Computed values

According to r2SCAN+rVV10, In4As3S (space group I-42m) has a Bader partial charge averaged over In sites of 0.85 e, a Bader partial charge averaged over As sites of -0.81 e and a Bader partial charge averaged over S sites of -0.97 e.
According to r2SCAN+rVV10, C10H8BrN3O2 (space group P-1) has a formation energy per atom of -0.03 eV per atom.
According to r2SCAN, Mn2Na2OSe2 (space group #139) has a calculated electronic band gap of 1.49 eV.
According to r2SCAN, In2ZnSc (space group #40) has an unsigned quadrupole coupling constant (QCC) of Zn of 5.12 MHz and a highest-frequency Zn NQR line of 1.38 MHz.